Si(111) with one F on each top Si atom, etch step (*Si)3Si• + CHF3(g) → (*Si)3SiF + CHF2(g) (the dangling bond taking F from CHF3), 1.15 nm² cell | rev-vdW-DF2//r2SCAN+rVV10 (remark: r2SCAN+rVV10 missed its lab check on barriers; semilocal DFT tends to lower or remove radicals' barriers) | E(TS) − E(adsorbed state) 0.71 eV | ΔE_TS (relative to the separated reactants) 0.53 eV | E_a,rev (from an intermediate) 0.88 eV | overall barrier height with desorption, max(E_j − E_i) for state j after state i 0.71 eV
amorphous SiO2 with a surface OH concentration of 4.1 × 10¹⁴ cm⁻², etch step (*O)SiF3 + CF2(g) → SiF3-CF2-*O (CF2 inserting into the Si-O back bond; once the site has reacted with 2 HF), at a site where one Si atom starts bonded to F at 1.56, F at 1.57, F at 1.57, O at 1.60 Å, 1.45 nm² cell | rev-vdW-DF2//r2SCAN+rVV10 (remark: r2SCAN+rVV10 missed its lab check on barriers; one patch of a glass that a learned potential made; one site of one small amorphous model; the surface is metastable, as it has a lower form) | E(TS) − E(adsorbed state) 0.63 eV | ΔE_TS (relative to the separated reactants) 0.26 eV | activation barrier in the reverse direction 1.12 eV